Relaxed structures from a DFT study of C on S's site in Ge4Se3S (P-1)

They can include metastable forms and reference structures, such as a clean host or a free molecule. Learned potentials proposed many of the starting structures, and made any amorphous part.

A periodic cell (CGe32S7Se24), relaxed in r2SCAN+rVV10 with forces of up to 0.27 eV/Å left:
64
Lattice="-11.7588 0.0165 -0.0215 3.5389 -2.9523 -10.8487 -3.7098 -11.5476 0.0072" pbc="T T T"
Ge -6.977 -7.623 -9.609
Ge -11.81 -13.435 -9.458
Ge -5.917 -13.429 -9.519
Ge -1.076 -7.679 -9.512
Ge -4.535 -4.796 -9.493
Ge -3.447 -10.58 -9.417
Ge -9.351 -10.515 -9.438
Se -3.588 -8.039 -9.285
Se -1.132 -5.144 -9.262
Ge 1.396 -4.778 -9.267
Se -8.417 -13.797 -9.229
Se -2.543 -13.794 -9.189
Se -5.961 -10.902 -9.246
Se -0.113 -10.911 -9.201
Se -9.484 -7.967 -9.221
Se -7.026 -5.132 -9.226
S -8.88 -10.858 -7.069
Se -6.538 -7.935 -7.08
S -4.089 -5.151 -7.107
S -3.034 -10.907 -7.034
Se -0.698 -7.999 -7.003
Se -1.781 -2.237 -7.025
S -10.149 -5.053 -6.896
Se -7.689 -2.091 -6.947
Ge -4.017 -7.557 -6.781
Ge -8.879 -13.286 -6.708
Ge -3.005 -13.319 -6.673
Ge -0.63 -10.564 -6.675
Ge -6.487 -10.466 -6.735
Ge -9.951 -7.466 -6.691
Ge -1.692 -4.799 -6.749
Ge -8.12 -4.281 -5.551
Ge -4.277 -9.891 -4.21
Ge -10.253 -9.742 -4.202
Ge -7.881 -6.955 -4.247
Ge -2.002 -6.998 -4.163
Ge -5.377 -3.981 -4.203
Ge -11.146 -3.815 -4.167
Ge -9.102 -1.344 -4.169
Ge -2.962 -1.208 -4.199
C -9.141 -3.402 -3.993
Se -10.232 -12.285 -3.937
S -7.844 -9.398 -3.879
Se -11.27 -6.457 -3.915
Se -5.383 -6.513 -3.88
S -1.903 -9.435 -3.813
S -2.968 -3.634 -3.827
Se -4.227 -12.351 -3.69
Ge -8.639 -3.78 -2.059
Se -8.378 -6.323 -1.792
Se -6.067 -3.562 -1.776
Se -10.722 -9.362 -1.686
Se -4.873 -9.408 -1.696
Se -3.53 -0.697 -1.7
Se -2.467 -6.507 -1.637
Se -11.72 -3.692 -1.614
Se -9.275 -0.793 -1.61
Ge -13.218 -9.762 -1.46
Ge -7.385 -9.726 -1.514
Ge -2.527 -3.97 -1.455
Ge -6.041 -1.051 -1.47
Ge -4.971 -6.903 -1.371
Ge -10.836 -6.793 -1.425
Ge -11.599 -1.312 -0.7

A periodic cell (CGe32S7Se24), relaxed in r2SCAN+rVV10 with forces of up to 0.27 eV/Å left:
64
Lattice="-11.7588 0.0165 -0.0215 3.5389 -2.9523 -10.8487 -3.7098 -11.5476 0.0072" pbc="T T T"
Ge -11.774 -13.397 -9.574
Ge -5.888 -13.38 -9.533
Ge -9.344 -10.557 -9.454
Ge -6.955 -7.683 -9.515
Ge -1.089 -7.691 -9.489
Ge -4.48 -4.774 -9.474
Ge 1.372 -4.785 -9.463
Ge -3.462 -10.575 -9.399
Se -9.477 -8.014 -9.259
Se -1.155 -5.142 -9.253
Se -8.367 -13.786 -9.233
Se -2.497 -13.807 -9.237
Se -5.988 -10.87 -9.167
Se -0.109 -10.896 -9.201
Se -3.587 -8.044 -9.186
Se -7.014 -5.132 -9.239
S -8.912 -10.884 -7.077
S -9.936 -5.113 -7.09
S -4.057 -5.119 -7.075
Se -7.609 -2.208 -7.065
S -3 -10.927 -7.039
Se -0.675 -8 -7.006
Se -6.581 -7.941 -6.997
Se -1.723 -2.207 -7.032
Ge -9.907 -7.54 -6.756
Ge -7.586 -4.729 -6.822
Ge -1.687 -4.74 -6.789
Ge -2.891 -13.36 -6.704
Ge -8.789 -13.325 -6.73
Ge -12.373 -10.537 -6.723
Ge -6.546 -10.493 -6.684
Ge -4.048 -7.526 -6.697
Ge -6.203 -4.034 -4.453
Ge -10.309 -9.656 -4.156
Ge -4.384 -9.74 -4.152
Ge -0.245 -3.897 -4.175
Ge -8.039 -6.97 -4.08
Ge -2.179 -6.991 -4.093
Ge -2.97 -1.277 -4.148
Se -11.483 -6.38 -3.878
Ge -8.604 -1.811 -3.883
Se -4.204 -12.241 -3.813
Se -10.11 -12.132 -3.833
S -7.918 -9.369 -3.812
S -2.014 -9.399 -3.802
Se -5.586 -6.44 -3.84
S -2.668 -3.69 -3.811
C -7.649 -3.47 -3.126
Se -6.07 -3.369 -1.816
Se -10.855 -9.255 -1.671
Se -4.946 -9.288 -1.662
Se -8.458 -6.552 -1.601
Se -2.552 -6.503 -1.596
Se -11.709 -3.561 -1.624
Se -9.317 -0.724 -1.606
Se -3.452 -0.724 -1.649
Ge -13.323 -9.736 -1.458
Ge -7.421 -9.724 -1.439
Ge -10.991 -6.753 -1.369
Ge -8.553 -4.027 -1.415
Ge -2.502 -3.953 -1.406
Ge -5.08 -6.761 -1.338
Ge -0.049 -1.054 -1.303
Ge -5.955 -0.872 -1.347

A periodic cell (CGe32S7Se24), relaxed in HSE06:
64
Lattice="-11.7588 0.0165 -0.0215 3.5389 -2.9523 -10.8487 -3.7098 -11.5476 0.0072" pbc="T T T"
Ge -11.777 -13.415 -9.514
Ge -5.882 -13.418 -9.485
Ge -6.973 -7.645 -9.485
Ge -1.095 -7.645 -9.458
Ge -9.328 -10.57 -9.425
Ge -3.426 -10.553 -9.36
Ge -4.524 -4.787 -9.381
Ge 1.323 -4.775 -9.422
Se -8.384 -13.803 -9.194
Se -2.51 -13.796 -9.167
Se -5.95 -10.885 -9.191
Se -0.086 -10.906 -9.174
Se -9.464 -8.03 -9.212
Se -3.585 -8.024 -9.154
Se -7.056 -5.116 -9.206
Se -1.195 -5.118 -9.185
S -8.874 -10.919 -7.055
S -9.958 -5.135 -7.074
S -2.987 -10.916 -7.004
Se -6.544 -7.987 -6.976
Se -0.655 -7.99 -6.97
S -4.096 -5.123 -7.012
Se -7.638 -2.215 -7.015
Se -1.763 -2.195 -6.997
Ge -8.826 -13.325 -6.707
Ge -12.363 -10.531 -6.687
Ge -6.492 -10.542 -6.705
Ge -9.905 -7.539 -6.726
Ge -4.017 -7.536 -6.67
Ge -7.585 -4.752 -6.746
Ge -1.69 -4.731 -6.682
Ge -2.948 -13.328 -6.642
Ge -7.843 -7.023 -4.276
Ge -5.388 -3.968 -4.207
Ge -10.259 -9.756 -4.12
Ge -4.339 -9.725 -4.104
Ge -1.991 -6.917 -4.128
Ge -11.14 -3.863 -4.123
Ge -9.073 -1.367 -4.127
Ge -3.155 -1.122 -4.096
Se -11.234 -6.482 -3.856
Se -10.21 -12.293 -3.831
Se -4.339 -12.262 -3.788
S -7.84 -9.385 -3.791
S -1.967 -9.321 -3.751
Se -5.357 -6.504 -3.824
S -3.071 -3.536 -3.762
C -9.277 -3.298 -3.626
Ge -8.303 -4.095 -2.325
Se -8.385 -6.383 -1.692
Se -11.901 -3.562 -1.663
Se -6.079 -3.548 -1.666
Se -9.468 -0.645 -1.671
Se -4.866 -9.369 -1.615
Se -10.755 -9.348 -1.633
Se -2.448 -6.444 -1.626
Se -3.604 -0.656 -1.594
Ge -13.297 -9.687 -1.403
Ge -7.391 -9.678 -1.412
Ge -10.922 -6.809 -1.387
Ge -2.619 -3.913 -1.392
Ge -6.138 -0.962 -1.362
Ge -4.929 -6.851 -1.304
Ge -0.187 -1.061 -1.299

A periodic cell (CGe32S7Se24, charge -1, net moment 1 μB), relaxed in HSE06:
64
Lattice="-11.7588 0.0165 -0.0215 3.5389 -2.9523 -10.8487 -3.7098 -11.5476 0.0072" pbc="T T T"
Ge -6.976 -7.627 -9.646
Ge -5.9 -13.441 -9.53
Ge -1.059 -7.692 -9.514
Ge -4.523 -4.788 -9.543
Ge -11.768 -13.456 -9.431
Ge -3.427 -10.596 -9.429
Ge -9.323 -10.513 -9.449
Se -3.562 -8.064 -9.261
Se -1.111 -5.157 -9.254
Se -7.018 -5.133 -9.287
Ge 1.42 -4.799 -9.26
Se -8.393 -13.801 -9.217
Se -2.497 -13.816 -9.169
Se -5.945 -10.913 -9.246
Se -0.08 -10.927 -9.204
Se -9.475 -7.974 -9.22
S -4.065 -5.167 -7.155
S -8.854 -10.881 -7.09
S -2.996 -10.939 -7.052
Se -6.519 -7.944 -7.116
Se -0.675 -8.017 -7.013
Se -1.751 -2.246 -7.041
S -10.114 -5.089 -6.894
Se -7.662 -2.09 -6.92
Ge -6.475 -10.469 -6.76
Ge -4.008 -7.555 -6.782
Ge -1.681 -4.809 -6.765
Ge -8.849 -13.298 -6.693
Ge -2.976 -13.333 -6.671
Ge -12.36 -10.559 -6.713
Ge -9.928 -7.484 -6.685
Ge -8.118 -4.278 -5.494
Ge -4.281 -9.876 -4.181
Ge -10.233 -9.772 -4.184
Ge -7.876 -6.991 -4.229
Ge -1.999 -6.985 -4.161
Ge -5.362 -3.969 -4.174
Ge -11.138 -3.828 -4.182
Ge -9.093 -1.365 -4.194
Ge -2.961 -1.19 -4.186
C -9.146 -3.402 -3.983
Se -10.214 -12.305 -3.918
S -7.833 -9.414 -3.865
Se -11.263 -6.476 -3.912
Se -5.383 -6.506 -3.875
S -1.912 -9.406 -3.805
S -2.965 -3.608 -3.821
Se -4.218 -12.344 -3.719
Ge -8.654 -3.782 -2.04
Se -8.371 -6.345 -1.812
Se -6.065 -3.58 -1.777
Se -10.722 -9.378 -1.69
Se -4.873 -9.404 -1.693
Se -2.463 -6.493 -1.656
Se -3.529 -0.705 -1.697
Se -11.744 -3.701 -1.642
Se -9.287 -0.763 -1.644
Ge -13.224 -9.757 -1.469
Ge -7.382 -9.738 -1.502
Ge -2.534 -3.953 -1.461
Ge -6.037 -1.069 -1.451
Ge -4.963 -6.895 -1.374
Ge -10.823 -6.817 -1.434
Ge -11.603 -1.313 -0.766

A periodic cell (CGe32S7Se24, charge -2), relaxed in HSE06:
64
Lattice="-11.7588 0.0165 -0.0215 3.5389 -2.9523 -10.8487 -3.7098 -11.5476 0.0072" pbc="T T T"
Ge -6.998 -7.539 -9.665
Ge -5.899 -13.45 -9.521
Ge -1.059 -7.7 -9.51
Ge -4.609 -4.787 -9.542
Ge -11.712 -13.489 -9.433
Ge -3.418 -10.595 -9.426
Ge -9.309 -10.499 -9.445
Se -1.119 -5.176 -9.255
Se -7.067 -5.091 -9.256
Ge 1.438 -4.841 -9.265
Se -8.393 -13.792 -9.198
Se -2.451 -13.847 -9.186
Se -5.934 -10.922 -9.236
Se -0.058 -10.934 -9.226
Se -3.559 -8.073 -9.238
Se -9.482 -7.965 -9.215
S -4.061 -5.173 -7.152
S -2.96 -10.972 -7.06
S -8.841 -10.878 -7.085
Se -6.534 -7.946 -7.116
Se -0.672 -8.034 -7.015
Se -1.725 -2.254 -7.043
S -10.119 -5.112 -6.905
Se -7.63 -2.085 -6.921
Ge -6.466 -10.454 -6.756
Ge -4.03 -7.55 -6.764
Ge -1.678 -4.82 -6.773
Ge -2.938 -13.366 -6.709
Ge -8.832 -13.292 -6.681
Ge -12.323 -10.583 -6.738
Ge -9.927 -7.492 -6.68
Ge -8.102 -4.295 -5.443
Ge -10.221 -9.807 -4.164
Ge -7.888 -6.989 -4.186
Ge -1.988 -6.951 -4.17
Ge -11.14 -3.847 -4.225
Ge -9.081 -1.384 -4.246
Ge -4.31 -9.815 -4.137
Ge -5.419 -3.945 -4.114
Ge -3.049 -1.139 -4.126
C -9.146 -3.411 -3.962
Se -10.167 -12.322 -3.88
Se -11.253 -6.511 -3.894
Se -5.393 -6.492 -3.866
S -7.825 -9.42 -3.846
S -1.943 -9.363 -3.795
S -3.027 -3.553 -3.816
Se -4.256 -12.314 -3.722
Ge -8.698 -3.781 -2.017
Se -8.367 -6.37 -1.78
Se -10.729 -9.398 -1.677
Se -4.872 -9.36 -1.667
Se -2.472 -6.452 -1.673
Se -11.813 -3.643 -1.67
Se -6.087 -3.59 -1.726
Se -9.359 -0.716 -1.682
Se -3.533 -0.694 -1.638
Ge -13.245 -9.743 -1.467
Ge -7.391 -9.713 -1.483
Ge -2.581 -3.914 -1.467
Ge -10.824 -6.846 -1.423
Ge -4.964 -6.838 -1.365
Ge -6.056 -1.074 -1.4
Ge -0.014 -1.192 -1.099

A periodic cell (CGe32S7Se24, net moment 2 μB), relaxed in HSE06:
64
Lattice="-11.7588 0.0165 -0.0215 3.5389 -2.9523 -10.8487 -3.7098 -11.5476 0.0072" pbc="T T T"
Ge -6.968 -7.636 -9.603
Ge -5.905 -13.441 -9.53
Ge -1.041 -7.686 -9.497
Ge -4.531 -4.795 -9.537
Ge -11.77 -13.478 -9.435
Ge -3.42 -10.597 -9.43
Ge -9.31 -10.536 -9.434
Se -5.94 -10.911 -9.252
Se -3.55 -8.062 -9.28
Se -1.089 -5.154 -9.251
Se -7.03 -5.133 -9.315
Ge 1.443 -4.797 -9.261
Se -8.403 -13.803 -9.219
Se -2.496 -13.825 -9.163
Se -0.062 -10.949 -9.189
Se -9.473 -7.987 -9.208
S -8.851 -10.921 -7.076
Se -6.515 -7.962 -7.088
S -4.075 -5.168 -7.15
S -2.998 -10.919 -7.049
Se -0.644 -8.005 -6.99
Se -1.765 -2.236 -7.04
S -10.057 -5.095 -6.873
Se -7.66 -2.136 -6.899
Ge -6.461 -10.499 -6.762
Ge -3.995 -7.565 -6.806
Ge -1.694 -4.802 -6.77
Ge -8.824 -13.333 -6.7
Ge -2.989 -13.316 -6.662
Ge -12.364 -10.554 -6.702
Ge -9.892 -7.504 -6.683
Ge -8.138 -4.26 -5.5
Ge -4.287 -9.875 -4.175
Ge -10.26 -9.743 -4.172
Ge -1.987 -6.993 -4.177
Ge -7.844 -6.946 -4.217
Ge -5.393 -3.988 -4.166
Ge -11.145 -3.839 -4.221
Ge -9.073 -1.353 -4.22
Ge -2.987 -1.176 -4.184
C -9.149 -3.398 -4.007
Se -10.213 -12.289 -3.907
S -7.857 -9.343 -3.868
Se -11.243 -6.481 -3.907
Se -5.359 -6.512 -3.866
S -1.908 -9.415 -3.807
S -3.017 -3.608 -3.832
Se -4.237 -12.35 -3.721
Ge -8.652 -3.787 -2.072
Se -8.383 -6.324 -1.804
Se -6.093 -3.58 -1.773
Se -10.73 -9.365 -1.666
Se -4.867 -9.398 -1.684
Se -2.452 -6.494 -1.667
Se -11.741 -3.697 -1.682
Se -9.296 -0.784 -1.664
Se -3.548 -0.684 -1.701
Ge -13.233 -9.767 -1.476
Ge -7.382 -9.709 -1.492
Ge -2.543 -3.959 -1.474
Ge -4.95 -6.891 -1.354
Ge -10.843 -6.808 -1.428
Ge -6.052 -1.054 -1.435
Ge -11.626 -1.31 -0.828

A periodic cell (CGe32S7Se24), relaxed in HSE06:
64
Lattice="-11.7588 0.0165 -0.0215 3.5389 -2.9523 -10.8487 -3.7098 -11.5476 0.0072" pbc="T T T"
Ge -6.956 -7.638 -9.641
Ge -5.897 -13.438 -9.527
Ge -1.04 -7.693 -9.486
Ge -4.519 -4.787 -9.544
Ge -11.783 -13.469 -9.431
Ge -3.421 -10.585 -9.42
Ge -9.322 -10.529 -9.439
Se -5.941 -10.913 -9.25
Se -3.546 -8.051 -9.261
Se -7.002 -5.146 -9.287
Ge 1.427 -4.792 -9.25
Se -8.394 -13.797 -9.227
Se -2.511 -13.814 -9.16
Se -0.076 -10.946 -9.162
Se -9.455 -7.982 -9.214
Se -1.095 -5.16 -9.23
S -4.059 -5.165 -7.158
S -8.838 -10.901 -7.088
Se -6.505 -7.947 -7.116
S -3.014 -10.935 -7.047
Se -0.661 -8.018 -6.988
Se -1.769 -2.234 -7.036
S -10.095 -5.086 -6.873
Se -7.666 -2.131 -6.918
Ge -6.457 -10.475 -6.761
Ge -4.002 -7.553 -6.785
Ge -8.843 -13.32 -6.705
Ge -2.992 -13.325 -6.666
Ge -12.38 -10.551 -6.682
Ge -9.906 -7.494 -6.684
Ge -1.695 -4.791 -6.75
Ge -8.129 -4.284 -5.519
Ge -7.859 -6.987 -4.277
Ge -4.297 -9.873 -4.17
Ge -10.247 -9.75 -4.194
Ge -2.019 -6.977 -4.161
Ge -5.347 -3.995 -4.22
Ge -11.134 -3.844 -4.192
Ge -9.064 -1.359 -4.21
Ge -2.961 -1.196 -4.192
C -9.138 -3.405 -4.015
Se -10.243 -12.294 -3.929
S -7.845 -9.4 -3.855
Se -5.377 -6.52 -3.86
Se -11.281 -6.443 -3.907
S -1.927 -9.399 -3.803
S -2.963 -3.612 -3.804
Se -4.234 -12.336 -3.687
Ge -8.639 -3.781 -2.048
Se -8.386 -6.327 -1.862
Se -6.071 -3.559 -1.824
Se -10.733 -9.357 -1.708
Se -4.883 -9.395 -1.678
Se -11.727 -3.697 -1.663
Se -9.287 -0.786 -1.674
Se -3.551 -0.703 -1.705
Se -2.472 -6.509 -1.636
Ge -13.224 -9.757 -1.471
Ge -7.392 -9.742 -1.498
Ge -6.055 -1.064 -1.463
Ge -4.973 -6.894 -1.353
Ge -10.827 -6.784 -1.423
Ge -2.518 -3.975 -1.443
Ge -11.601 -1.315 -0.77

A periodic cell (CGe32S7Se24), relaxed in DD-RSH-CAM:
64
Lattice="-11.7588 0.0165 -0.0215 3.5389 -2.9523 -10.8487 -3.7098 -11.5476 0.0072" pbc="T T T"
Ge -11.778 -13.415 -9.524
Ge -5.883 -13.418 -9.495
Ge -6.97 -7.648 -9.496
Ge -1.097 -7.645 -9.467
Ge -9.325 -10.574 -9.426
Ge -3.423 -10.556 -9.362
Ge -4.518 -4.792 -9.383
Ge 1.326 -4.778 -9.423
Se -8.387 -13.803 -9.193
Se -2.513 -13.797 -9.166
Se -5.951 -10.883 -9.191
Se -0.086 -10.904 -9.173
Se -9.465 -8.032 -9.212
Se -3.588 -8.025 -9.154
Se -7.055 -5.116 -9.207
Se -1.195 -5.117 -9.184
S -9.958 -5.134 -7.067
S -8.874 -10.919 -7.049
S -2.986 -10.914 -6.997
Se -6.544 -7.986 -6.976
Se -0.658 -7.99 -6.968
S -4.095 -5.121 -7.006
Se -7.642 -2.215 -7.012
Se -1.766 -2.193 -6.996
Ge -8.826 -13.325 -6.695
Ge -12.362 -10.532 -6.674
Ge -6.492 -10.543 -6.694
Ge -9.905 -7.538 -6.715
Ge -4.015 -7.535 -6.658
Ge -7.584 -4.754 -6.737
Ge -1.689 -4.73 -6.669
Ge -2.947 -13.326 -6.628
Ge -7.843 -7.02 -4.291
Ge -5.39 -3.971 -4.218
Ge -10.258 -9.757 -4.13
Ge -4.341 -9.724 -4.116
Ge -1.993 -6.919 -4.138
Ge -11.141 -3.868 -4.137
Ge -9.069 -1.365 -4.143
Ge -3.158 -1.121 -4.104
Se -11.233 -6.482 -3.858
Se -10.209 -12.296 -3.832
Se -4.337 -12.262 -3.788
S -7.841 -9.384 -3.798
S -1.968 -9.324 -3.757
Se -5.354 -6.508 -3.824
S -3.072 -3.535 -3.768
C -9.277 -3.298 -3.643
Ge -8.316 -4.087 -2.311
Se -8.381 -6.388 -1.692
Se -11.9 -3.564 -1.669
Se -6.076 -3.547 -1.663
Se -9.466 -0.643 -1.682
Se -4.865 -9.369 -1.615
Se -10.754 -9.347 -1.632
Se -2.445 -6.442 -1.626
Se -3.604 -0.66 -1.589
Ge -13.297 -9.681 -1.402
Ge -7.395 -9.677 -1.412
Ge -10.917 -6.805 -1.377
Ge -2.624 -3.91 -1.391
Ge -4.929 -6.849 -1.292
Ge -0.186 -1.061 -1.291
Ge -6.14 -0.964 -1.35

A periodic cell (CGe32S7Se24, charge -1, net moment 1 μB), relaxed in DD-RSH-CAM with forces of up to 0.13 eV/Å left:
64
Lattice="-11.7588 0.0165 -0.0215 3.5389 -2.9523 -10.8487 -3.7098 -11.5476 0.0072" pbc="T T T"
Ge -6.977 -7.628 -9.654
Ge -5.899 -13.441 -9.539
Ge -9.322 -10.514 -9.452
Ge -1.058 -7.694 -9.525
Ge -4.524 -4.791 -9.54
Ge -11.771 -13.453 -9.449
Ge -3.424 -10.599 -9.43
Se -3.564 -8.063 -9.264
Se -1.114 -5.156 -9.259
Se -7.021 -5.133 -9.275
Ge 1.422 -4.8 -9.266
Se -8.394 -13.8 -9.217
Se -2.501 -13.813 -9.173
Se -5.945 -10.912 -9.246
Se -0.083 -10.922 -9.208
Se -9.476 -7.973 -9.219
S -8.854 -10.881 -7.084
Se -6.523 -7.943 -7.112
S -4.058 -5.166 -7.148
S -2.996 -10.938 -7.047
Se -0.681 -8.021 -7.011
Se -1.754 -2.247 -7.04
S -10.111 -5.086 -6.895
Se -7.661 -2.096 -6.93
Ge -4.007 -7.556 -6.773
Ge -1.673 -4.811 -6.755
Ge -8.85 -13.297 -6.68
Ge -2.977 -13.333 -6.659
Ge -12.358 -10.566 -6.701
Ge -6.475 -10.469 -6.745
Ge -9.932 -7.481 -6.672
Ge -8.115 -4.279 -5.488
Ge -4.278 -9.879 -4.197
Ge -10.232 -9.771 -4.195
Ge -7.874 -6.985 -4.24
Ge -1.998 -6.985 -4.172
Ge -5.368 -3.971 -4.181
Ge -11.142 -3.826 -4.188
Ge -9.096 -1.358 -4.2
Ge -2.963 -1.195 -4.199
C -9.148 -3.399 -3.978
Se -10.208 -12.305 -3.92
S -7.832 -9.414 -3.873
Se -11.26 -6.478 -3.914
Se -5.377 -6.51 -3.879
S -1.912 -9.407 -3.812
S -2.966 -3.61 -3.826
Se -4.216 -12.349 -3.724
Ge -8.657 -3.781 -2.035
Se -8.366 -6.346 -1.811
Se -6.066 -3.582 -1.774
Se -10.719 -9.377 -1.689
Se -4.869 -9.403 -1.698
Se -2.463 -6.498 -1.655
Se -3.526 -0.708 -1.699
Se -11.745 -3.698 -1.635
Se -9.285 -0.762 -1.636
Ge -13.226 -9.755 -1.467
Ge -7.381 -9.737 -1.506
Ge -2.539 -3.953 -1.46
Ge -4.963 -6.894 -1.365
Ge -10.822 -6.815 -1.425
Ge -6.036 -1.068 -1.443
Ge -11.609 -1.305 -0.753

A periodic cell (CGe32S7Se24, charge -2), relaxed in DD-RSH-CAM:
64
Lattice="-11.7588 0.0165 -0.0215 3.5389 -2.9523 -10.8487 -3.7098 -11.5476 0.0072" pbc="T T T"
Ge -7.003 -7.536 -9.676
Ge -11.715 -13.492 -9.451
Ge -5.899 -13.445 -9.526
Ge -1.067 -7.702 -9.517
Ge -4.604 -4.79 -9.539
Ge -3.409 -10.603 -9.434
Ge -9.3 -10.5 -9.447
Se -1.118 -5.173 -9.258
Ge 1.442 -4.841 -9.272
Se -8.394 -13.792 -9.2
Se -2.457 -13.845 -9.193
Se -5.927 -10.912 -9.236
Se -0.052 -10.934 -9.23
Se -3.572 -8.082 -9.243
Se -9.488 -7.964 -9.218
Se -7.067 -5.087 -9.248
S -2.96 -10.978 -7.057
S -8.846 -10.885 -7.078
Se -6.528 -7.944 -7.119
S -4.065 -5.168 -7.142
Se -0.668 -8.038 -7.012
Se -1.72 -2.258 -7.041
S -10.11 -5.117 -6.906
Se -7.623 -2.093 -6.927
Ge -4.023 -7.545 -6.757
Ge -1.677 -4.824 -6.765
Ge -8.823 -13.298 -6.666
Ge -12.322 -10.59 -6.731
Ge -6.469 -10.455 -6.744
Ge -9.919 -7.496 -6.666
Ge 0.779 -1.823 -6.705
Ge -8.099 -4.298 -5.433
Ge -9.085 -1.379 -4.253
Ge -10.223 -9.805 -4.173
Ge -4.312 -9.811 -4.151
Ge -7.889 -6.981 -4.197
Ge -1.995 -6.953 -4.182
Ge -11.144 -3.845 -4.231
Ge -5.421 -3.943 -4.122
Ge -3.053 -1.14 -4.135
C -9.148 -3.409 -3.961
Se -10.167 -12.323 -3.88
Se -11.258 -6.51 -3.892
Se -5.393 -6.488 -3.872
S -7.827 -9.417 -3.85
S -1.942 -9.365 -3.804
S -3.022 -3.553 -3.821
Se -4.259 -12.311 -3.721
Ge -8.7 -3.784 -2.013
Se -8.365 -6.372 -1.773
Se -10.73 -9.391 -1.676
Se -4.875 -9.366 -1.667
Se -2.468 -6.447 -1.674
Se -11.816 -3.642 -1.668
Se -6.09 -3.591 -1.724
Se -9.36 -0.719 -1.677
Se -3.53 -0.695 -1.636
Ge -13.249 -9.74 -1.47
Ge -7.396 -9.711 -1.48
Ge -2.59 -3.906 -1.462
Ge -10.826 -6.841 -1.412
Ge -4.961 -6.84 -1.36
Ge -6.055 -1.071 -1.389
Ge -0.017 -1.189 -1.081

A periodic cell (CGe32S7Se24, net moment 2 μB), relaxed in DD-RSH-CAM with forces of up to 0.15 eV/Å left:
64
Lattice="-11.7588 0.0165 -0.0215 3.5389 -2.9523 -10.8487 -3.7098 -11.5476 0.0072" pbc="T T T"
Ge -6.97 -7.639 -9.609
Ge -11.767 -13.471 -9.452
Ge -5.905 -13.444 -9.54
Ge -1.043 -7.69 -9.512
Ge -4.531 -4.798 -9.53
Ge -3.42 -10.6 -9.434
Ge -9.31 -10.536 -9.436
Se -3.557 -8.059 -9.292
Se -1.097 -5.156 -9.263
Se -7.031 -5.138 -9.3
Ge 1.441 -4.796 -9.269
Se -8.402 -13.803 -9.213
Se -2.496 -13.819 -9.172
Se -5.942 -10.912 -9.249
Se -0.065 -10.941 -9.199
Se -9.473 -7.985 -9.211
S -8.849 -10.918 -7.072
Se -6.517 -7.96 -7.084
S -4.064 -5.173 -7.141
S -2.995 -10.922 -7.048
Se -0.654 -8.005 -6.994
Se -1.765 -2.242 -7.039
S -10.058 -5.09 -6.881
Se -7.659 -2.135 -6.914
Ge -3.991 -7.57 -6.804
Ge -1.681 -4.807 -6.763
Ge -8.831 -13.329 -6.681
Ge -2.987 -13.322 -6.656
Ge -12.361 -10.558 -6.692
Ge -6.461 -10.498 -6.745
Ge -9.901 -7.497 -6.668
Ge -8.126 -4.267 -5.489
Ge -4.284 -9.876 -4.191
Ge -10.253 -9.746 -4.181
Ge -7.849 -6.951 -4.228
Ge -1.992 -6.988 -4.189
Ge -5.391 -3.987 -4.177
Ge -11.146 -3.836 -4.222
Ge -9.078 -1.349 -4.219
Ge -2.986 -1.182 -4.194
C -9.151 -3.394 -3.991
Se -10.212 -12.289 -3.904
S -7.852 -9.359 -3.871
Se -11.248 -6.48 -3.906
Se -5.361 -6.513 -3.87
S -1.909 -9.409 -3.813
S -3.007 -3.608 -3.838
Se -4.234 -12.35 -3.722
Ge -8.66 -3.784 -2.05
Se -8.377 -6.331 -1.802
Se -6.088 -3.583 -1.776
Se -10.729 -9.362 -1.666
Se -4.864 -9.398 -1.691
Se -2.452 -6.495 -1.668
Se -11.754 -3.69 -1.678
Se -9.297 -0.77 -1.657
Se -3.54 -0.694 -1.699
Ge -13.238 -9.755 -1.474
Ge -7.38 -9.716 -1.495
Ge -2.553 -3.955 -1.474
Ge -10.837 -6.804 -1.42
Ge -6.047 -1.06 -1.424
Ge -4.95 -6.89 -1.349
Ge -11.631 -1.299 -0.811

A periodic cell (CGe32S7Se24), relaxed in DD-RSH-CAM:
64
Lattice="-11.7588 0.0165 -0.0215 3.5389 -2.9523 -10.8487 -3.7098 -11.5476 0.0072" pbc="T T T"
Ge -6.962 -7.638 -9.65
Ge -5.899 -13.437 -9.536
Ge -1.047 -7.694 -9.498
Ge -4.521 -4.796 -9.545
Ge -11.783 -13.47 -9.439
Ge -3.421 -10.595 -9.428
Ge -9.32 -10.53 -9.442
Se -5.944 -10.909 -9.251
Se -3.556 -8.059 -9.262
Se -7.011 -5.142 -9.279
Ge 1.434 -4.798 -9.254
Se -8.397 -13.802 -9.225
Se -2.515 -13.819 -9.164
Se -0.081 -10.941 -9.171
Se -9.462 -7.98 -9.214
Se -1.098 -5.156 -9.238
S -4.059 -5.161 -7.154
S -8.844 -10.892 -7.08
Se -6.508 -7.942 -7.118
S -3.017 -10.93 -7.046
Se -0.677 -8.019 -6.991
Se -1.77 -2.235 -7.037
S -10.109 -5.085 -6.873
Se -7.664 -2.122 -6.918
Ge -3.999 -7.551 -6.777
Ge -8.846 -13.312 -6.692
Ge -2.99 -13.322 -6.659
Ge -12.38 -10.557 -6.678
Ge -6.463 -10.472 -6.749
Ge -9.917 -7.487 -6.674
Ge -1.689 -4.798 -6.745
Ge -8.12 -4.288 -5.519
Ge -7.866 -6.99 -4.277
Ge -4.291 -9.872 -4.188
Ge -10.244 -9.751 -4.199
Ge -2.005 -6.984 -4.176
Ge -5.358 -3.987 -4.22
Ge -11.132 -3.835 -4.195
Ge -9.068 -1.358 -4.212
Ge -2.969 -1.197 -4.207
C -9.133 -3.405 -4.013
Se -10.233 -12.297 -3.928
S -7.84 -9.407 -3.853
Se -5.376 -6.52 -3.863
Se -11.27 -6.448 -3.914
S -1.92 -9.407 -3.809
S -2.967 -3.615 -3.814
Se -4.23 -12.342 -3.698
Ge -8.642 -3.779 -2.053
Se -8.38 -6.323 -1.849
Se -6.07 -3.562 -1.809
Se -10.722 -9.36 -1.699
Se -4.872 -9.403 -1.679
Se -11.721 -3.697 -1.651
Se -9.284 -0.785 -1.659
Se -3.542 -0.701 -1.705
Se -2.465 -6.507 -1.639
Ge -13.223 -9.755 -1.468
Ge -7.385 -9.736 -1.492
Ge -6.049 -1.059 -1.451
Ge -10.831 -6.788 -1.415
Ge -2.518 -3.968 -1.449
Ge -4.966 -6.896 -1.347
Ge -11.608 -1.309 -0.766
